DFT (r2SCAN) gives Cd substituting for Sc in Sc2GaN3 (space group Cmc21) (1 in 12) a substitution energy of 6.01 eV.
PET-MAD-S 1.6 (machine-learned potential) predicts that a tantalum atom occupying a niobium lattice site (Ta_{Nb}) in Hf₅NbC₆ (space group No. 164) (1/4 substitution) has a substitution energy of -0.18 eV.
PET-MAD-S 1.6 (machine-learned potential) gives Bi substituting for Nb (next to 6 N) in TaNb2CN2 (space group P3m1) (1 in 8) a substitution energy of 6.88 eV.
MACE-MPA-0 (machine-learned potential) predicts that a tin atom occupying an aluminum lattice site (Sn_{Al}) in RuCuAl (space group No. 216) (1/8 substitution) has a substitution energy of 0.57 eV.
PET-OMAD-S (machine-learned potential) predicts that Sb substituting for Se in Pt2S2SeTe (space group P3m1) (1 in 4) (remark: doubtful: it includes the strain energy of another functional's geometry) has a substitution energy of -0.07 eV.
DFT (PBE) predicts that Ge substituting for P (next to 4 Ga) in Ga3AlP4 (space group Amm2) (1 in 16) has a substitution energy of 1.62 eV.
DFT (PBE) gives an yttrium atom occupying a zirconium lattice site (Y_{Zr}) in HfZrO₄ (space group No. 65) (1/4 substitution) (remark: doubtful: it includes the strain energy of another functional's geometry) a substitution energy of 2.16 eV.
revTPSS predicts that Ga substituting for Si in NaAlSi (space group P4/nmm) (1 in 8) (remark: doubtful: it includes the strain energy of another functional's geometry) has a substitution energy of 0.24 eV.
DFT (r2SCAN) predicts that a nitrogen atom occupying a hydrogen lattice site (N_{H}) in AcH₂ (space group No. 225) (1/32 substitution) has a substitution energy of -1.12 eV.
DFT (PBE) gives an indium atom occupying a tin lattice site (In_{Sn}) (site 2 of 2) in SnGe₂ (space group No. 156) (1/8 substitution) (remark: doubtful: it includes the strain energy of another functional's geometry) a substitution energy of 0.24 eV.
SCAN predicts that an indium atom occupying a germanium lattice site (In_{Ge}) in rhombohedral CsGeBr₃ (space group No. 160) (1/7 substitution) (remark: doubtful: it includes the strain energy of another functional's geometry) has a substitution energy of -0.34 eV.
MACE-MPA-0 (machine-learned potential) gives Mg substituting for Ti in TiNbB2 (space group Amm2) (1 in 7) a substitution energy of 2.53 eV.
DFT (PBE) gives an aluminum atom occupying a nickel lattice site (Al_{Ni}) in RuCoNi₂Si₈ (space group No. 123) (1/4 substitution) a substitution energy of 1.95 eV.
DFT (LDA) predicts that Cl substituting for S (site 1 of 6) in HgZnS2 (space group P3m1) (1 in 18) (remark: doubtful: it includes the strain energy of another functional's geometry) has a substitution energy of 0.06 eV.
DFT (PBEsol) predicts that Sn substituting for In in HgIn (space group R-3m) (under +2.4% of biaxial strain in the (0001) plane, 1 in 16) has a substitution energy of 0.11 eV.
PBE+D3(BJ) gives a phosphorus atom occupying a tellurium lattice site (P_{Te}) (site 1 of 4) in MoTe₄Br (space group No. 2) (1/16 substitution) a substitution energy of 0.86 eV.
DFT (LDA) predicts that Ga substituting for Al in α-Al2O3 (space group R-3c) (1 in 16) (remark: doubtful: it includes the strain energy of another functional's geometry) has a substitution energy of 3.30 eV.
DFT (r2SCAN) gives a phosphorus atom occupying a germanium lattice site (P_{Ge}) in Si₇Ge (space group No. 215) (1/4 substitution) a substitution energy of 0.25 eV.
SevenNet-0 (machine-learned potential) gives Se substituting for Sb (next to 4 In) in In4AlN2Sb3 (space group Cm) (1 in 9) a substitution energy of -1.47 eV.
PET-MAD-S 1.6 (machine-learned potential) predicts that a potassium atom occupying a barium lattice site (K_{Ba}) in ThCr2Si2-type BaPd₂As₂ (1/5 substitution) has a substitution energy of 1.85 eV.
DFT (r2SCAN) predicts that a selenium atom occupying an antimony lattice site (Se_{Sb}) in SrZn₂Sb₂ (space group No. 164) (1/12 substitution) has a substitution energy of -0.53 eV.
vdW-DF-C09 predicts that a gallium atom occupying a silicon lattice site (Ga_{Si}) (next to 1 Si) in Ba₅Si₃ (space group No. 130) (1/12 substitution) (remark: doubtful: it includes the strain energy of another functional's geometry) has a substitution energy of 0.30 eV.
DFT (r2SCAN) gives a ruthenium atom occupying a gallium lattice site (Ru_{Ga}) (site 1 of 4) in InGa₂AlAs₄ (space group No. 160) (1/12 substitution) a substitution energy of 2.26 eV.
DFT (PBE) gives Ta substituting for Hf (site 2 of 3) in Hf5Zr (space group P-6m2) (1 in 20) (remark: doubtful: it includes the strain energy of another functional's geometry) a substitution energy of 0.47 eV.